compound	symmetry	case	method	remark	result
tetragonal polymorph of ZrO₂ (P42/nmc) with 6.25% of its cation sites taken by In and 6.25% by Ta	-	stress-free, one quasi-random Zr28In2Ta2O64 cell	r2SCAN+rVV10	-	average Born effective charge of In 3.64 e; average Born effective charge of Zr 5.44 e; average Born effective charge of Ta 6.31 e; average Born effective charge of O -2.69 e
gas-phase negative ion formation via e⁻ + IrH₂F₂ → IrH₂F + F⁻	-	-	PBE0-D3(BJ)//ωB97X-D3(BJ)	not checked against measurements	0 K thermochemical threshold energy 0.92 eV
first transition state in the aqueous cleavage of the Ga-O bond of Ga(OH)2(H2O)-OSi(OH)3 (a cluster model of a silicate of Ga) by HCl	-	3 further explicit waters, etchant at 1 mol/L, its parts already together, a path on which the metal first binds the new group; at this point: Ga-Cl forms	B3LYP-D4/C-PCM	-	interatomic distance r(Ga-O) for the bond to the departing group 1.821 Å; absolute value of the imaginary frequency 76 cm^-1; gallium–chlorine separation along the forming bond 2.949 Å; bond angle between the attacking and departing groups 91 degrees
clean (100) surface of silicon with p(2×2) ordering of buckled dimers	-	O atom (bonded to H and Si, and to Si of the surface) of intact adsorbed SiMe3(OH), coverage 0.85 per nm²	r2SCAN on r2SCAN+rVV10 geometries	at best metastable, as a reacted form is lower	net Bader charge of the oxygen atom in the ground state -1.56 e; Bader charge on core-ionised O, counting the hole's positive charge -0.99 e; increase in the adsorbate's Bader electron population with the core hole (an overestimate of the charge transfer) 0.26
bare TiN(100)	-	bis(ethylcyclopentadienyl)ruthenium adsorbed on a full inhibitor layer of chlorotrimethylsilane (bound by SiMe3Cl → SiC3H9* + Cl*; 2.2 per nm²), less one molecule per cell,, 1.78 nm² cell	transition-state theory on rev-vdW-DF2//r2SCAN+rVV10	not checked against measurements; with estimated vibrations	Arrhenius activation energy of molecular desorption at 250 °C 1.24 eV; log10 of the molecular desorption rate constant in s⁻¹ at 150 °C 3.4; log10 of the molecular desorption rate constant in s⁻¹ at 250 °C 6.3; log10 of the molecular desorption rate constant in s⁻¹ at 350 °C 8.2
Cu (copper)	No. 225	H-S pair (interstitial H and S on Cu's site), 108-site supercell, 4.00 Å apart, sharing 1 host neighbour, H beside 6 Cu	r2SCAN meta-GGA	not checked against measurements	Eb (positive if bound) -0.030 eV
4H-silicon carbide	No. 186	zinc-for-silicon substitution (Zn_Si), 4H polytype, charge -1, spin 1/2, on the hexagonal site of Si, about Cs symmetry, nucleus: Si with 4 C at 1.85 to 1.89 Å, 1.85 Å from the atom with the most spin	HSE06 hybrid DFT	-	N↑ − N↓ in the atom's Voronoi cell 0.003 electrons; local s-channel spin population (PAW-sphere projection) -0.003 electrons; PAW-sphere p spin population of the atom -0.007 electrons; integrated d spin density inside the atomic PAW sphere 0.008 electrons
Pca2_1 HfO₂ (101) slab in vacuum (8 cation layers)	-	polar axis c, in-plane lattice relaxed, with areas as cut, with 1 × (OH⁻ added on the positive face and H⁺ added on the negative face) per 36 Å² cell	r2SCAN+rVV10	not checked against measurements	cation interlayer distance d_1,2, counted from the positive polar face 1.646 Å; cation interlayer distance d_2,3, counted from the positive polar face 1.837 Å; cation interlayer distance d_3,4, counted from the positive polar face 1.820 Å; cation interlayer distance d_4,5, counted from the positive polar face 1.843 Å; cation interlayer distance d_5,6, counted from the positive polar face 1.793 Å; cation interlayer distance d_6,7, counted from the positive polar face 1.932 Å
wurtzite AlN:Ca (12.5% of cation sites) with compensating N vacancies (4.17% of N sites)	-	stress-free, one quasi-random Al42Ca6N46 cell	r2SCAN+rVV10	-	static relative permittivity εr normal to c at constant strain 9.28; static dielectric constant along c at fixed strain 11.29
gaseous NiF(acac)	-	name: (acetylacetonato)fluoronickel	r2SCAN-D4//ωB97X-D3(BJ)	the singlet is spin-contaminated, so the true gap may differ much	ΔE_elec(singlet − triplet) 0.31 eV
gas-phase ion-pair formation e⁻ + NbO(OMe)2 → NbO(OMe)⁺ + OCH3⁻ + e⁻	-	-	CCSD(T)//ωB97X-D3(BJ)	not checked against measurements; some of this molecule's thresholds have a large triples correction	0 K thermochemical threshold energy 10.37 eV
dissociative ionization of gas-phase CHF₂CN by electron impact to give CHFCN⁺ + F + 2e⁻	-	parent molecule: difluoroacetonitrile	ωB97M-V//ωB97X-D3(BJ)	-	0 K thermochemical threshold energy 14.34 eV
gas-phase reaction Hf(MeCp)(NMe2)3 → Hf(MeCp)H(NMe2)2 + MeN=CH2	-	-	PBE0-D3(BJ)	not checked against measurements	ΔH_298K for the reaction 188.2 kJ/mol; ΔS_rxn at 298 K and 1 bar 169 J/(mol K)
In-Ga-Zn oxide (amorphous, 10:1:1 metal atomic ratio)	-	O atom (bonded to 4 In; 3.11 Å from the defect) at an O vacancy holding two H (charge 0; as two H on metals; the missing O was bonded to 4 In; nearest metals In at 2.1 Å, In at 2.2 Å, In at 2.3 Å, In at 2.3 Å and In at 3.4 Å)	LAK on r2SCAN geometries	such values missed their lab check; a learned potential made the glass	¹⁷O QCC (C_Q) 1.79 MHz
the reaction SiN* → N* + Si* on Co/Si-terminated CoSi(100)	-	-	rev-vdW-DF2	the saddle has no imaginary mode on a rigid slab	d(N–Si) at the transition state for the bond being cleaved 2.97 Å; Bader charge on the adsorbate in the transition state (net) -1.57 e; zero-point energy correction to the forward activation energy -0.02 eV
monoclinic gallium(III) oxide	-	defect pair of a silicon-for-gallium substitution and a nitrogen-for-oxygen substitution (Si_Ga–N_O), charge 0, on the O site with 4 Ga at 1.87 to 2.07 Å and the Ga site with 4 O at 1.84 to 1.87 Å, atom: O with 1 Si at 1.67 Å and 2 Ga at 2.04 Å, 1.7 Å from the defect	HSE06 ΔSCF on r2SCAN geometries	such values missed their lab check	O 1s core-level shift relative to the same site in the perfect crystal 0.57 eV; O 1s core-level shift with respect to the site-averaged pristine bulk value 0.34 eV